Calculated properties

Q: What does r2SCAN+rVV10 give for hexafluorobutadiene adsorbed on bare monoclinic HfO2(001) (coverage 0.95 per nm², intact) (remark: the surface is metastable, as it has a lower form; at best metastable, as a reacted form is lower in r2SCAN+rVV10; a bond of the surface opens)?
A: The shortest bond from adsorbate F to surface Hf is 2.35 Å, the shortest bond from adsorbate C to surface Hf is 2.36 Å, the shortest bond from adsorbate C to surface O is 1.33 Å, the largest change in C-C bond length on adsorption is 0.173 Å and the largest change in C-F bond length on adsorption is 0.166 Å.